Calculated properties

Q: What does rev-vdW-DF2 give for CoH(PF3)3* → Co(PF3)3* + H* on Co/Si-terminated CoSi(100)?
A: The Co–H distance in the transition state, breaking bond is 2.46 Å, the absolute value of the transition-state imaginary frequency, frozen slab is 188 1/cm, the net Bader charge on the adsorbate in the activated complex is -0.54 e and the ZPE difference between transition state and initial state is -0.03 eV.